DFT results

vdW-DF3-opt2 run on BaZn₂Al in R3̄m finished: ΔEf = -0.22 eV/atom
r²SCAN run on Au₂ZrCl₆ in P3̄m1 finished: ΔEf = -1.10 eV/atom